Simulation summary

A sheet of Hf2S2SeTe (space group Pm) (1 layer) was studied in r²SCAN, where its calculated electronic band gap equals 0.36 eV.
An O-on-N substitution (site 3 of 8) in GeSi5N8 (space group Pm) (1 of 16 replaced) was studied in MACE-MPA-0 (machine-learned potential), where its substitution energy E_sub equals -1.81 eV.